Within DFT-PBEsol, the (100) Cu2Pd6Ge surface (No. 12) (8.0 Å thin film) is found to have an electron work function of 4.71 eV.

Within MS-B86bl, the (100) Sc4STe5 surface (No. 12) (8.4 Å thin film) is found to have an electron work function of 4.71 eV.

AgLaMg (No. 189) was studied in LAK (remark: doubtful: it includes the strain energy of another functional's geometry), where its E_form equals -0.21 eV atom⁻¹.

Within LMBJ, Al3Ga5N4P4 (P1) is found to have a theoretical energy band gap of 1.30 eV.